Computed values

r²SCAN gives amorphous Ti-Ta-Ge-O (cation ratio Ti:Ta:Ge = 64:31:5) (remark: a learned potential made the glass) an ε$_{s}$ of 25.9.

r²SCAN gives amorphous Si$_{36.6}$B$_{2.5}$Ca$_{2.1}$O$_{18.8}$N$_{40}$ (remark: a learned potential made the glass) an ε$_{s}$ of 7.10.

r²SCAN predicts that amorphous Al$_{20.5}$Si$_{20.5}$O$_{33}$N$_{25.9}$ (remark: a learned potential made the glass) has an ε$_{s}$ of 8.65.

r²SCAN predicts that amorphous germanium-antimony-tellurium (21 at.% Ge, 20 at.% Sb and 59 at.% Te) (remark: a learned potential made the glass) has an ε$_{s}$ of 39.2.

r²SCAN gives amorphous indium-germanium-selenium (17 at.% In, 16 at.% Ge and 67 at.% Se) (remark: a learned potential made the glass) an ε$_{s}$ of 13.1.

r²SCAN gives amorphous Hf$_{24.2}$Si$_{12.4}$O$_{43.7}$N$_{19.7}$ (remark: a learned potential made the glass) an ε$_{s}$ of 15.0.

r²SCAN gives amorphous Si-Mg-O (cation ratio Si:Mg = 56:44) (remark: a learned potential made the glass) an ε$_{s}$ of 6.70.

r²SCAN predicts that amorphous Sn-Ga-O (cation ratio Sn:Ga = 74:26) (remark: a learned potential made the glass) has an ε$_{s}$ of 13.5.

r²SCAN gives amorphous Si60Sr24Ca16 oxide (remark: a learned potential made the glass) an ε$_{s}$ of 7.78.

r²SCAN predicts that amorphous Zn53In34Al13 oxide (remark: a learned potential made the glass) has an ε$_{s}$ of 13.6.

r²SCAN gives amorphous Zr-Si-Nb-O (cation ratio Zr:Si:Nb = 58:25:17) (remark: a learned potential made the glass) an ε$_{s}$ of 18.8.

r²SCAN predicts that amorphous Si$_{26.2}$B$_{11.2}$O$_{48.7}$N$_{13.7}$ (remark: a learned potential made the glass) has an ε$_{s}$ of 4.44.

r²SCAN predicts that amorphous germanium-arsenic-selenium (11 at.% Ge, 8 at.% As and 81 at.% Se) (remark: a learned potential made the glass) has an ε$_{s}$ of 8.66.

r²SCAN gives amorphous (Sn$_{0.75}$Si$_{0.25}$)O$_{2}$ (remark: a learned potential made the glass) an ε$_{s}$ of 12.6.

r²SCAN gives amorphous Zn-In-Si-O (cation ratio Zn:In:Si = 51:39:10) (remark: a learned potential made the glass) an ε$_{s}$ of 12.8.

r²SCAN predicts that amorphous Al-doped HfO$_{2}$ (22 cation % Al) (remark: a learned potential made the glass) has an ε$_{s}$ of 17.4.